Computed values

Within r2SCAN+rVV10, a surface Al atom (bonded to 6 Ru and 3 Al, and to F of the adsorbate; level with the adsorbate-free surface's top heavy atom) beside reacted MoF6 (split into F5Mo (on Al and Ru) and F (on Al and Ru)) on pristine RuAl (110) facet (θ = 1.00 nm⁻²) (remark: other products may be lower) is found to have a minimum Al–Ru bond length of 2.48 Å, a longest Al–Ru bond length of 2.80 Å, a shortest Al–Al bond length of 2.85 Å, a length of the longest aluminum–aluminum bond of 2.96 Å and an Al–F bond length to the adsorbate of 1.76 Å.